Calculated properties

- rock salt zirconium monocarbide (Fm-3m, No. 225): rSCAN E_f -1.1 eV atom⁻¹ [lab value: formation enthalpy = -207.1 kJ/mol, or -1.073 eV/atom (298 K)]
- AgSn2SbBr8 (P4mm, No. 99): rev-vdW-DF2 E_f -0.7 eV atom⁻¹
- zincite (zinc(II) oxide): r2SCAN+rVV10 (remark: doubtful: it includes the strain energy of another functional's geometry) E_f -1.7 eV atom⁻¹ [lab value: formation enthalpy = -348 kJ/mol (298 K)]
- ordered CdS0.5Se0.5 (Cm, No. 8), Cm site ordering, fraction of unlike pairs = 50%: PBEsol E_f -0.6 eV atom⁻¹
- SbTaCl8 (P2/m, No. 10): r²SCAN (remark: doubtful: it includes the strain energy of another functional's geometry) E_f -1.2 eV atom⁻¹
- Sn4Se4TeS3, sheet: PBEsol E_f -0.3 eV atom⁻¹
- lanthanum tantalate (LaTaO4) (P-4m2, No. 115): SevenNet-l3i5 (machine-learned potential) E_f -2.9 eV atom⁻¹
- Co2BiNO6 (Cmcm, No. 63): PBE+U E_f -1.0 eV atom⁻¹
- GaB3N2As2 (Imm2, No. 44): r2SCAN+D3(BJ) E_f 0.1 eV atom⁻¹
- palladium monogermanide (PdGe) (F-43m, No. 216): SCAN (remark: doubtful: it includes the strain energy of another functional's geometry) E_f -0.1 eV atom⁻¹
- magnesium sulphide (MgS) (P6_3mc, No. 186): TPSS E_f -1.5 eV atom⁻¹ [lab value: MgS (Fm-3m): formation enthalpy = -347 kJ/mol (298 K)]
- Cd4SSe3 (Pmm2): LDA (remark: doubtful: it includes the strain energy of another functional's geometry) E_f -0.3 eV atom⁻¹
- W2In2PC (Amm2, No. 38): PBE (remark: doubtful: it includes the strain energy of another functional's geometry) E_f 0.2 eV atom⁻¹
- AlB2N2P (P3m1): MACE-MPA-0 (machine-learned potential) E_f -0.6 eV atom⁻¹
- LaScB4C4 (P4/m, No. 83): PBE E_f -0.4 eV atom⁻¹
- Pt5Se4 (P2_1/c, No. 14): AM05 (remark: doubtful: it includes the strain energy of another functional's geometry) E_f -0.3 eV atom⁻¹ [lab value: formation enthalpy = -265.4 kJ/mol (298 K)]
- ordered Pd2Ge0.5Si0.5 (Pmn2_1, No. 31): AM05 (remark: doubtful: it includes the strain energy of another functional's geometry) E_f -0.7 eV atom⁻¹
- Pd2Co2SeSTe2 (P3m1): PET-OMat-S (machine-learned potential) E_f -0.2 eV atom⁻¹
- LuGa2AlSe6 (R3, No. 146): optB88-vdW E_f -0.9 eV atom⁻¹
- Fe3Co10Pt (P3m1, No. 156): SevenNet-l3i5 (machine-learned potential) E_f 0.1 eV atom⁻¹
- CeHgSn (P6_3mc, No. 186): PBE+D3 (remark: doubtful: it includes the strain energy of another functional's geometry) E_f -0.4 eV atom⁻¹
- MgZnNF (P-6m2, No. 187): revTPSS (remark: doubtful: it includes the strain energy of another functional's geometry) E_f -1.2 eV atom⁻¹
- MgZn2PSb (P4mm, No. 99): PBE E_f -0.1 eV atom⁻¹
- MnFeCo2 (P4/mmm, No. 123): PW91 (remark: doubtful: it includes the strain energy of another functional's geometry) E_f -0.1 eV atom⁻¹